Calculated properties

Task: estimate the PBEsol result for a (110)-oriented film of aluminium phosphide (thickness ≈ 12 Å, Sb substituted for the outermost P).
Answer: WF 4.39 eV

Q: What does PBE+D3 give for the (001) surface of ZnAl2 (Immm) (16.9 Å film)?
A: The WF is 4.04 eV.

Q: What does r2SCAN give for the (110) surface of fluorite-type Al2Cu (Fm-3m) (12.3 Å film)?
A: The WF is 4.64 eV.

Q: What does r2SCAN give for orthorhombic zirconium tantalum iridium silicide ZrTaIr$_2$Si$_2$(100) (Pmn2$_1$) (3.9 Å thick film)?
A: The WF is 4.09 eV.

Q: What does rev-vdW-DF2 give for the (001) surface of eta-AuSn4 (Ccce) (13.3 Å film)?
A: The WF is 4.43 eV.

Task: estimate the PBE result for rhombohedral distrontium nitride(11$\bar{2}$0) (R$\bar{3}$m) (3.8 Å thick film).
Answer: WF 1.56 eV

Task: estimate the PBE result for orthorhombic scandium cobalt carbide Sc$_3$CoC$_4$(010) (Immm) (10.7 Å thick film).
Answer: WF 3.87 eV

Q: What does PBE give for a 2D sheet of sodium indium gallium oxide NaIn$_2$Ga$_3$O$_6$ (remark: doubtful)?
A: The WF is 4.11 eV.

Q: What does PBE give for tetragonal niobium monophosphide(110) (I4$_1$md) (4.7 Å thick film)?
A: The WF is 4.61 eV.

Task: estimate the PBE result for tetragonal Ti$_2$HfCN$_2$(110) (I4/mmm) (4.4 Å thick film).
Answer: WF 2.75 eV

Task: estimate the vdW-DF-C09 result for a 2D sheet of monoclinic FeVS$_2$Te$_2$ (Cm) (1-layer-thick film) (remark: doubtful).
Answer: WF 4.26 eV

Q: What does PBEsol give for the (100) surface of RuO2 (P42/mnm) (8.9 Å film)?
A: The WF is 5.60 eV.
As measured, RuO2 (P42/mnm) has a work function of 4.9 eV.

Task: estimate the PBEsol result for antimony substituting for sulfur (Sb$_{\mathrm{S}}$) in a sheet of hafnium disulphide (4.17% Sb-doped) (remark: doubtful).
Answer: WF 5.80 eV

Q: What does LDA give for orthorhombic osmium diantimonide(100) (Pnnm) (14.9 Å thick film)?
A: The WF is 4.63 eV.

Task: estimate the PBEsol result for the (0001) surface of Hg3Li (P63/mmc) (4.8 Å film).
Answer: WF 3.80 eV

Task: estimate the r²SCAN+D3(BJ) result for a sheet of TiSnS2Se2 (Cm) (1 layer) (remark: doubtful).
Answer: WF 5.96 eV

Q: What does PBE give for hexagonal tantalum monophosphide(11$\bar{2}$0) (P$\bar{6}$m2) (8.3 Å thick film)?
A: The WF is 4.18 eV.

Task: estimate the PBEsol result for NiAs-type zirconium monotelluride(10$\bar{1}$0) (9.6 Å thick film).
Answer: WF 3.71 eV

Q: What does PBE give for orthorhombic Sr-Pt-Cd compound Sr$_2$Pt$_2$Cd(100) (Immm) (6.8 Å thick film)?
A: The WF is 3.06 eV.

Task: estimate the LDA result for tetragonal calcium copper silicide CaCu$_2$Si$_2$(100) (I4/mmm) (6.1 Å thick film).
Answer: WF 4.34 eV

Q: What does r2SCAN give for the (010) surface of orthorhombic NiGe (Pnma) (3.5 Å film)?
A: The WF is 5.04 eV.

Q: What does LDA give for C49 titanium disilicide(001) (Cmcm) (5.4 Å thick film)?
A: The WF is 4.67 eV.
Measurements on TiSi2 (Fddd) find a work function of 3.95 eV.

Task: estimate the r2SCAN result for the (110) surface of B2 CoTi (Pm-3m) (12.7 Å film) (remark: doubtful).
Answer: WF 4.16 eV

Task: estimate the WC result for tetragonal Hf-Ru-Ni compound Hf$_2$RuNi(110) (P4/mmm) (6.7 Å thick film).
Answer: WF 3.83 eV

Task: estimate the PBEsol result for a (001)-oriented film of iridium dioxide (thickness ≈ 10 Å, Si substituted for the outermost Ir).
Answer: WF 6.71 eV

Task: estimate the PBE result for rhombohedral Tl-In compound TlIn(10$\bar{1}$0) (R$\bar{3}$m) (5.0 Å thick film).
Answer: WF 3.86 eV

Task: estimate the PBE result for the (100) surface of HfTi2 (C2/m) (15.9 Å film).
Answer: WF 3.43 eV

Q: What does r2SCAN give for the (11-20) surface of HfWN2 (P-6m2) (7.4 Å film)?
A: The WF is 4.34 eV.

Task: estimate the PBEsol result for orthorhombic PdNiGeSi(100) (Pmn2$_1$) (3.4 Å thick film).
Answer: WF 4.72 eV

Q: What does LDA give for a (001)-oriented film of Ag-Cu compound AgCu (thickness ≈ 9 Å, Ir substituted for the outermost Ag)?
A: The WF is 5.37 eV.

Task: estimate the PBE result for δ-Al$_3$Ni$_2$(10$\bar{1}$0) (10.5 Å thick film).
Answer: WF 4.60 eV

Q: What does r2SCAN give for hexagonal ordered Hf$_{0.25}$Zr$_{0.75}$(11$\bar{2}$0) (P$\bar{6}$m2) (4.8 Å thick film)?
A: The WF is 3.25 eV.